DFT results

formula, system, functional, remark, result
hydroxylated (001)-oriented monoclinic HfO2 surface with 7.6 × 10¹⁴ bridging OH/cm², "band of the O-H stretch of OH bonded to two Hf (4 modes per cell), simulation cell of 1.1 nm²", PBEsol, "not checked against measurements; rough, from few k-points", "infrared intensity (per cell, summed over both in-plane directions) 260 km/mol"
clean Cu(100) surface, "band of the antisymmetric deformation of CH3 bonded to Si (mixed with the antisymmetric deformation of CH3 bonded to N; umbrella of CH3 bonded to N; 7 modes per cell) at the reacting site after the step SiMe3(NMe2) → SiMe3* + NMe2*, simulation cell of 1.0 nm²", PBEsol, not checked against measurements; the product may have lower forms, "infrared intensity (per cell, field normal to the surface) 1.5 km/mol"
α-cristobalite SiO2(101) with 4.9 single silanols per nm², "band of the C-O stretch of CO bonded to Ru (the higher in wavenumber of 2 such; one mode per cell) at the reacting site after the step O-Ru(C5H5)(CO)2* + H2O → O-Ru(OH)(CO)2* + CpH (earlier: RuCpEt(CO)2 binds at O-H and loses Et as C2H6), 1.6 nm² cell", rev-vdW-DF2, not checked against measurements; the product may have lower forms, "infrared intensity (per cell, field normal to the surface) 200 km/mol"
"(2×2)-O/Ru(0001), 0.25 ML in hcp hollow sites", "band of the bend of CH bonded to two C and Ru (the 6th highest in wavenumber of 7 such; 4 modes per cell) at the reacting site after the step RuCp2 → Ru(C5H5)* + C5H5*, simulation cell of 1.0 nm²", r²SCAN+rVV10, not checked against measurements; the product may have lower forms, "infrared intensity (per cell, field normal to the surface) 0.5 km/mol"
amorphous InGaZnO4 surface model (OH coverage = 6.9 nm⁻²), "band of the antisymmetric C-H stretch of CH3 bonded to Al (4 modes per cell) at the reacting site before the step O-H* + O-AlMe2* → (O)2AlMe* + CH4 (earlier: AlMe3 monomer binds at O-H and loses Me as CH4), simulation cell of 1.2 nm²", PBEsol, "not checked against measurements; one small patch, and a learned potential made the glass", "infrared intensity (per cell, field normal to the surface) 12 km/mol"
"hydroxylated α-Al2O3(0001), with 15.3 bridging OH per nm²", "band of the bend of OH bonded to two Al (the 3rd highest in wavenumber of 3 such; 2 modes per cell) at the reacting site after the step Ru(dmbd)(CO)3 → Ru(dmbd)(CO)2* + CO (dmbd = 2,3-dimethylbutadiene), 1.4 nm² cell", r²SCAN+rVV10, "not checked against measurements; the product may have lower forms; less sure, as it couples to atoms that were held", "infrared intensity (per cell, field normal to the surface) 27 km/mol"
"Ir(111) + 1/4 ML O (fcc hollows, 2×2)", "band of the C-C stretch of CH bonded to two C and Ru (the lower in wavenumber of 2 such; one mode per cell) at the reacting site after the step RuCp2 → Ru(C5H5)* + C5H5*, simulation cell of 1.0 nm²", r²SCAN+rVV10, not checked against measurements; the product may have lower forms, "infrared intensity (per cell, field normal to the surface) 4.3 km/mol"
AlN(10-10) with all Al on-top sites singly occupied by OH and all N on-top sites by H, "band of the N-H stretch of hydrogen-bonded NH bonded to three Al (one mode per cell) at the reacting site after the step O-H* + HfCl4 → O-HfCl3* + HCl, simulation cell of 0.9 nm²", rev-vdW-DF2, not checked against measurements; the product may have lower forms, "infrared intensity (per cell, field normal to the surface) 28 km/mol"
β-phase Si3N4 (0001) surface with areal densities of 6.0 NH2/nm² and 6.0 NH/nm², "band of the Si-N stretch of NH2 bonded to Hf and Si (3 modes per cell) at the reacting site after the step N-H* + HfI4 → N-HfI3* + HI, simulation cell of 1.5 nm²", PBEsol, "not checked against measurements; the product may have lower forms; rough, from few k-points", "infrared intensity (per cell, summed over both in-plane directions) 640 km/mol"
clean Ni(111) surface, "band of the symmetric Ni-Cl stretch of Cl bonded to three Ni (mixed with the motion of the slab's own bonds; one mode per cell) at the reacting site after the step MoO2Cl2 → MoO2Cl* + Cl*, simulation cell of 0.8 nm²", rev-vdW-DF2, not checked against measurements; the product may have lower forms, "infrared intensity (per cell, field normal to the surface) 0.5 km/mol"
uncovered InAs(110), "band of the antisymmetric C-H stretch of CH3 bonded to N (2 modes per cell) at the reacting site after the step SiMe3(NMe2) → SiMe3* + NMe2*, simulation cell of 1.6 nm²", rev-vdW-DF2, not checked against measurements; the product may have lower forms, "infrared intensity (per cell, field normal to the surface) 4.6 km/mol"
clean Mo(110) surface, "band of the in-plane vibration of H bonded to three Mo (mixed with the up-and-down vibration of H bonded to three Mo; the higher in wavenumber of 2 such; one mode per cell) at the reacting site before the step OMe* + H* → MeOH (earlier: MeOH dissociates at a bond to H), simulation cell of 1.1 nm²", r²SCAN+rVV10, not checked against measurements, "infrared intensity (per cell, field normal to the surface) 0.3 km/mol"